Simulation summary

Crystal, Symmetry, Method, Calculated E_g (direct) [eV], Calculated electronic band gap E_g with SOC included [eV]
Zn3TeS2, Cc, HSE06, 2.58, 2.47